InGaZnO4 [P2/m, No. 10], oxygen self-interstitial, Ga and Zn ordered in rows, charge +1, spin 1/2, about Cs symmetry, nucleus: Ga with 5 O at 1.87 to 2.04 Å, 2.04 Å from the atom with the most spin
functional: r2SCAN on HSE06 geometries
remark: the state is in doubt; the isotropic part lacks core polarization; in a test radical the isotropic part was over 25% off the all-electron value
⁶⁹Ga isotropic hyperfine coupling: -16.2 MHz
Ga-69 dipolar hyperfine constant A_dip (A∥ = A_iso + 2A_dip): -0.29 MHz